Simulation summary

optB88-vdW//rev-vdW-DF2 predicts that MoH2Cp2 adsorbed on Mo(321) precovered with 6.6 CO per nm² (in-plane cell area 1.67 nm²) (remark: the same calculation in rev-vdW-DF2 missed its lab check on clean surfaces; an adsorbate's ring lies on the surface, and has nearly left its metal) has an adsorption energy E_ads (negative = bound) of -3.50 eV.
optB88-vdW//rev-vdW-DF2 gives Ru(chd)(CO)3 adsorbed on Ru(0001) precovered with 3.8 CO per nm² (1.59 nm² cell, chd: 1,3-cyclohexadiene) (remark: the same calculation in rev-vdW-DF2 missed its lab check on clean surfaces) an adsorption energy E_ads (negative = bound) of -3.54 eV and an adsorption energy relative to that on the clean surface (positive = destabilized) of -0.09 eV.
ωB97M-V//r2SCAN+rVV10 predicts that Si2Cl6 adsorbed on bare In0.5Ga0.5As(110) (coverage 0.69 per nm², intact) (remark: the same calculation in r2SCAN+rVV10 missed its lab check; the alloy is an ordered stand-in; at best metastable, as a reacted form is lower in r2SCAN+rVV10) has an adsorption energy (negative if bound) of -1.02 eV.
HSE06-D3//r2SCAN+rVV10 predicts that GaMe3 adsorbed on bare tetragonal SrTiO3(001), TiO2-ended (0.83 intact molecules per nm²) (remark: not checked against measurements; the real surface's reconstruction is left out) has an adsorption energy (negative if bound) of -1.71 eV.
r2SCAN+rVV10 predicts that C₂H₆ adsorbed on bare hexagonal La₂O₃(0001) (0.83 intact molecules per nm²) has an adsorption energy (negative if bound) of -0.29 eV.
rev-vdW-DF2 predicts that SiHCl₃ on Ru/Si-terminated RuSi(110) (CsCl type) with 7.2 Cl/nm² precoverage (in-plane cell area 0.97 nm²) (remark: this method missed its lab check on clean surfaces) has an adsorption energy E_ads (negative = bound) of -0.38 eV.
optB88-vdW//rev-vdW-DF2 predicts that Si3H8 adsorbed on Si-terminated TaSi2(10-12) precovered with 7.9 CH3O per nm² (1.53 nm² cell) (remark: the same calculation in rev-vdW-DF2 missed its lab check on clean surfaces; the surface itself rearranges; the layer rearranges into a lower form than its reference; an adsorbed state may be short-lived; it may split as it lands; the layer has a lower arrangement that the search missed; the search may have missed a lower arrangement of the layer; may include a further rebuilding of the surface) has an adsorption energy E_ads (negative = bound) of -0.53 eV.
rev-vdW-DF2//r2SCAN+rVV10 predicts that EtSH adsorbed on Ge(111), with one Cl on each top Ge atom (0.80 intact molecules per nm²) (remark: not checked against measurements) has an adsorption energy (negative if bound) of -0.25 eV.
r2SCAN+rVV10//rev-vdW-DF2 predicts that NO adsorbed on Al/Ru-terminated RuAl(110) (remark: the same calculation in rev-vdW-DF2 missed its lab check; the slab's lower magnetic state isn't used) has an adsorption energy E_ads (negative = bound) of -2.87 eV and an E_form (ref. NH₃(g), H₂O(g), H₂(g)) of 1.59 eV.
vdW-DF2 gives CoCp2 adsorbed on bare Cu(100) (0.99 intact molecules per nm²) (remark: the same calculation in r2SCAN+rVV10 missed its lab check) an adsorption energy (negative if bound) of -0.73 eV.
HSE06-D3//r2SCAN+rVV10 gives adsorbed WF₆ on a bare monoclinic ZrO₂ (001) surface (0.93 intact molecules per nm²) (remark: not checked against measurements; the surface is metastable, as it has a lower form; at best metastable, as a reacted form is lower in r2SCAN+rVV10; a bond of the surface opens) an adsorption energy (negative if bound) of -3.45 eV.
optB88-vdW//rev-vdW-DF2 gives Si₂Cl₆ on the Si-terminated (110) surface of Mo₃Si precovered with 5.2 I/nm² (in-plane cell area 1.35 nm²) (remark: the same calculation in rev-vdW-DF2 missed its lab check on clean surfaces) an adsorption energy E_ads (negative = bound) of -0.82 eV.